Calculated properties

Ta3C2O2 (#164) | r2SCAN+rVV10 (remark: the magnetic order is undecided) | magnetic moment: 0.06 μB/atom
NiSi2O5 (P1) | r2SCAN+U | calculated band gap: 3.45 eV
K2BC3N3 (#43) | r²SCAN | bulk modulus: 24 GPa
HfTc3O8 (Cm) | r²SCAN | largest atomic moment: 1.31 μB | magnetisation: 0.00 T | lead of parallel spins over the best other order: -174.2 meV per magnetic atom